{"formula": "CsKNaF3", "sg": "P21/m", "xc": "r²SCAN", "effective mass of holes at 2° to the a-axis [m_0]": 2.5, "m_h* along b [m_0]": 8.0, "hole effective mass at 2 degrees from the direction perpendicular to the ab plane [m_0]": 47}
{"formula": "CaAgBi", "sg": "P-62m", "xc": "r2SCAN+rVV10", "imaginary part of the interband dielectric function at 0.5 eV": 3.3, "imaginary part of the interband dielectric function at 0.75 eV": 4.2, "imaginary part of the interband dielectric function at 1 eV": 4.9, "imaginary part of the interband dielectric function at 1.25 eV": 12, "imaginary part of the interband dielectric function at 1.5 eV": 9.5, "imaginary part of the interband dielectric function at 2 eV": 19}
{"formula": "Rb3SnCl6", "sg": "P2_1/c", "xc": "r2SCAN+rVV10", "distance to the convex hull [meV/atom]": 88, "atomisation energy per atom [eV per atom]": 3.23, "crystallographic density D_x [g/cm³]": 2.98, "formation energy per atom including spin-orbit coupling [eV per atom]": -1.849}
{"formula": "Y2Cu2O5", "sg": "C2/m", "xc": "r2SCAN+U", "largest magnetic moment from the spin density integrated over an atomic sphere [μ_B]": 0.57}
{"formula": "La3(TeO6)(BO3)", "sg": "P6_3", "xc": "r²SCAN", "principal component of the electric field gradient at the lanthanum site [×10²¹ V/m²]": -12.1, "asymmetry parameter η of the La EFG tensor": 0.31, "abs(C_Q) for La [MHz]": 60.4, "La NQR frequency ν_NQR (highest line) [MHz]": 12.8, "principal component of the electric field gradient at the boron site [×10²¹ V/m²]": 2.67, "asymmetry parameter η of the B EFG tensor": 0.00}
{"formula": "K4Pa3UO12", "sg": "Im-3m", "xc": "r²SCAN", "effective mass of electrons [m_0]": 14.00}
{"formula": "AuGa5Te8", "sg": "P-42m", "xc": "r2SCAN+rVV10", "volume per atom [A^3/atom]": 30.4}
{"formula": "Ti3Ta2C4", "sg": "C2/m", "xc": "r²SCAN", "Bader volume averaged over Ti sites [Å³]": 8.4, "Bader volume averaged over Ta sites [Å³]": 14.8, "Bader volume averaged over C sites [Å³]": 12.3}